- a 6-atom Zn cluster on bare TiN(111), ending in Ti, lowest heaped or upright form: DFT-PBEsol (remark: the slab's magnetism may be an artefact) shortest Zn-Zn bond length in the cluster 2.47 angstrom, shortest distance to a surface Ti atom 2.54 angstrom, overall charge state of the cluster from Bader charge analysis -2.26 e, net spin magnetisation of the cluster by Hirshfeld partitioning 0.0 Bohr magnetons, cluster–support adhesion energy, E$_{adh}$ (gas-phase cluster fixed in the adsorbed geometry as reference, positive for binding) 10.13 eV
- a 3-atom Zn cluster on bare α-Al2O3(0001), lowest flat-lying form: r²SCAN+rVV10 (remark: the flat form isn't level) shortest Zn-Zn bond length in the cluster 2.50 angstrom, shortest distance to a surface O atom 2.04 angstrom, overall charge state of the cluster from Bader charge analysis 0.15 e, net spin magnetisation of the cluster by Hirshfeld partitioning 0.0 Bohr magnetons, cluster–support adhesion energy, E$_{adh}$ (gas-phase cluster fixed in the adsorbed geometry as reference, positive for binding) 1.82 eV